DFT results

* Zr-Ti-Rh compound Zr₂Ti₃Rh (R3̄m, no. 166): r2SCAN meta-GGA optical dielectric constant (real part, 633 nm) -4.1, optical dielectric constant (imaginary part, 633 nm) 28
* calcium yttrium rhodium germanide CaYRhGe₂ (C2/m, no. 12): r2SCAN meta-GGA optical dielectric constant (real part, 633 nm) 3.6, optical dielectric constant (imaginary part, 633 nm) 16
* Y-Cu-Au compound YCu₃Au₂ (P6/mmm, no. 191): r2SCAN meta-GGA optical dielectric constant (real part, 633 nm) -7.0, optical dielectric constant (imaginary part, 633 nm) 9.4
* bismuth palladium oxide BiPd₂O₄ (P1̄, no. 2): r2SCAN meta-GGA optical dielectric constant (real part, 633 nm) 11, optical dielectric constant (imaginary part, 633 nm) 6.9